Y2In (space group P63/mmc), (011) surface by r2SCAN → work function Φ 3.5 eV
titanium tantalum carbide (Ti2Ta2C3) (space group R-3m) by r2SCAN → G 184 GPa, Young's modulus E 446 GPa
hafnium titanium nitride (HfTiN2) (space group R-3m), (10-14) facet by the study of adsorption in HSE06 (starting from r2SCAN's structures) → HSE06-calculated oxygen adsorption energy ΔE_O -0.969 eV
BaPd3Cu2 (space group P6/mmm) by r2SCAN → density ρ 8.91 g/cm3, energy above the lowest-energy combination of other phases -2 meV per atom, E_coh 4.07 eV atom⁻¹, electronic density of states at the Fermi level N(E_F) 0.31 per eV per atom
rock-salt yttrium monoarsenide, ion: As, by: vacancy, directions: 1 by a learned potential (on structures that it relaxed and DFT didn't) → ML-potential V_As hopping barrier E_mig for the easiest percolating pathway 2.94 eV
Sn(SCN)F (space group Pnma) by HSE06+D3 → calculated bandgap energy 3.6 eV
CdAl4As4S (space group R3m) by r2SCAN+rVV10 → average volume per atom 23 Å³ per atom
intermetallic RuIr2 (space group Immm), (015) facet by r2SCAN → surface formation energy 2.9 J m⁻²